amorphous phase of InGaZnO4 (3 K/ps quench), In atom (bonded to 6 O at 2.09 to 2.33 Å), sample 6, generated by quenching, no defect introduced by r²SCAN (remark: such values missed their lab check, which had only other elements; a learned potential made the glass) → quadrupole coupling C_Q of ¹¹⁵In 219 MHz, field-gradient asymmetry η 0.51
W2C (tungsten carbide) in #162, vacancy-mediated cadmium diffusion, W-site substitutional–vacancy pair, vacancy also on the W site by RPBE on r2SCAN geometries (remark: not checked against measurements; activation energies built on it missed their lab check) → migration barrier (within the (001) plane) 3.33 eV, upper bound on the migration barrier (in all three dimensions) 3.56 eV, top of the highest hop in which the guest moves (above the lowest guest-vacancy pair) 3.33 eV
amorphous Ga-Sn oxide (Ga:Sn = 1:1) by HSE (remark: a learned potential made the glass; not checked against measurements) → mean electron effective mass 0.270 m_e
amorphous In-Zn-O with In:Zn = 1:2, O atom (bonded to 1 In and 3 Zn at 1.94 to 2.19 Å), sample 6, generated by quenching, no defect introduced by r²SCAN (remark: such values missed their lab check; a learned potential made the glass) → quadrupole coupling C_Q of ¹⁷O 2.65 MHz, field-gradient asymmetry η 0.89